Calculated properties

Within ωB97M-V//r2SCAN+rVV10, Ta(NtBu)(NEtMe)3 adsorbed on hydroxylated α-Al2O3(0001), with 15.3 bridging OH per nm² (undissociated, 0.73 molecules/nm²) (remark: not checked against measurements) is found to have an adsorption energy (negative if bound) of -1.26 eV.